DFT results

| Compound | Space group | Functional | Result |
|---|---|---|---|
| SiCO4 | P-3m1 | r2SCAN+rVV10 | atomic volume 15 Å³/atom |
| ZrK3SeBrF4 | I4mm, #107 | SCAN | atomic volume 24 Å³/atom |
| tetradymite Bi2Te2S | - | r2SCAN+D4 | total magnetic moment per atom 0.0 μB per atom |
| Al5Mn8V11 | P4/mmm, #123 | r2SCAN | formation energy from the elements -0.3 eV atom⁻¹ |
| ordered GaSe0.75S0.25 | P3m1, #156 | r2SCAN+rVV10 | atomic volume 24 Å³/atom |
| Sn2PO4Cl | P21, #4 | r2SCAN+rVV10 | bulk elastic modulus 21 GPa |
| Cs3AgO | P63/mmc | r2SCAN | computed minimum direct band gap 1.74 eV |
| Hg5Pd4Te | P-4m2, #115 | r2SCAN+rVV10 | formation energy from the elements -0.2 eV atom⁻¹ |
| Na2TiO3 | Pca21 | r2SCAN | total magnetic moment per atom 0.0 μB per atom |
| RhTlO3 | Cmcm, #63 | r2SCAN | atomic volume 12 Å³/atom |
| GaY2LaO6 | Cc, #9 | r2SCAN | formation energy from the elements -3.4 eV atom⁻¹ |
| NbCoF6 | P-1, #2 | r2SCAN+U | ρ 4.34 g/cm³; decomposition energy ΔE_d (compound minus competing phases) 62 meV per atom |